1. orthorhombic Ba1 Li2 Se2 Sn1 Te2 (space group Fmm2, orthorhombic): DFT (r2SCAN) bulk modulus 28 GPa
2. orthorhombic Au1 Cs1 S1 (space group Cmcm, orthorhombic): DFT (r2SCAN) bulk modulus 16 GPa
3. HfZr2S6 (space group C2/m): HSE06+D3(BJ) bulk modulus 46 GPa
4. Ba2NiSeO6 (space group Fm-3m): DFT-PBEsol (remark: not the ground state) bulk modulus 138 GPa
5. trigonal Co1 Cr1 Se2 (space group P-31m, trigonal): DFT-PBEsol (remark: doubtful) bulk modulus 97 GPa
6. Y2PdNiAl4 (space group Amm2): PET-OMat-S (machine-learned potential) bulk modulus 89 GPa
7. trigonal Al2 As5 In4 P1 (space group P3m1, trigonal): DFT-PBEsol bulk modulus 62 GPa
8. triclinic Ge2 P4 Ru1 Sn2 (space group P1, triclinic): HSE12s bulk modulus 103 GPa
9. monoclinic Be1 Cd1 Hg1 S4 Zn1 (space group Pm, monoclinic): DFT (r2SCAN) bulk modulus 71 GPa
10. monoclinic Al4 N3 P1 (space group Pm, monoclinic): PET-OMAD-S (machine-learned potential) bulk modulus 152 GPa
11. rhombohedral ordered In0.5Al2.5N2Sb (space group R3, rhombohedral): PET-OMat-S (machine-learned potential) bulk modulus 79 GPa
12. BaLaTeS (space group C2/m): PET-OMAD-S (machine-learned potential) bulk modulus 49 GPa
13. orthorhombic Hg1 Pb3 Te4 (space group Cmmm, orthorhombic): GFN1-xTB (tight binding) bulk modulus 87 GPa
14. rhombohedral Cu2 Ir2 Pd1 (space group R-3m, rhombohedral): DFT-PBEsol bulk modulus 249 GPa
15. tetragonal ordered IrGa0.75Al0.25 (space group P4/mmm, tetragonal): PET-OMat-S (machine-learned potential) bulk modulus 215 GPa
16. rhombohedral Al4 Cu1 Ru1 (space group R-3m, rhombohedral): hybrid DFT (HSE06) bulk modulus 104 GPa
17. cubic C1 Mg2 O1 Sc6 (space group Fm-3m, cubic): hybrid DFT (HSE06) bulk modulus 89 GPa
18. trigonal ordered In0.25Al0.75P0.75Sb0.25 (space group P3m1, trigonal): DFT (LDA) bulk modulus 73 GPa
19. orthorhombic Ca1 Ga2 Zn1 (space group Cmcm, orthorhombic): DFT-PBEsol bulk modulus 58 GPa
20. monoclinic ordered MgSiP1.5Sb0.5 (space group C2, monoclinic): PET-OMat-S (machine-learned potential) bulk modulus 62 GPa
21. monoclinic As1 Ba2 I1 Se2 Sr2 (space group P2/m, monoclinic): DFT-PBEsol bulk modulus 36 GPa
22. rhombohedral ordered Ga0.2In0.8As0.6Sb0.4 (space group R3m, rhombohedral): PET-OMat-S (machine-learned potential) bulk modulus 44 GPa
23. monoclinic Cu3 In2 O6 Rh1 (space group C2/m, monoclinic): PET-OMAD-S (machine-learned potential) bulk modulus 142 GPa
24. orthorhombic Co1 La2 Rh1 Si6 (space group Amm2, orthorhombic): MACE-MPA-0 (machine-learned potential) bulk modulus 125 GPa